DFT results

| Formula | System | Theory | Remark | Result |
|---|---|---|---|---|
| Ti33.33O66.67 glass (at.%) | Pd dopant on a Ti site | HSE06 hybrid DFT | this method missed its lab check; a learned potential made the glass; only 3 of 6 sites gave a value | standard deviation over sites of the vertical level above valence band (charge -2 to -3) 0.27 eV |
| La18.18Si18.18O63.64 glass (at.%) | Ag interstitial defect | HSE06 hybrid DFT | this method missed its lab check; a learned potential made the glass; only 2 of 6 sites gave a value | standard deviation over sites of the vertical level above valence band (charge +1 to 0) 0.09 eV |
| amorphous SiO2 | holes trapped by the film itself | HSE06 hybrid DFT | this method missed its lab check; a learned potential made the glass; HSE06 spreads holes too much in silica | standard deviation over sites of the vertical level above valence band (charge +2 to +1) 1.02 eV |
| Ta28.57O71.43 glass (at.%) | Ag interstitial defect | HSE06 hybrid DFT | this method missed its lab check; a learned potential made the glass; often inside a band | standard deviation over sites of the vertical level above valence band (charge +1 to +2) 0.15 eV |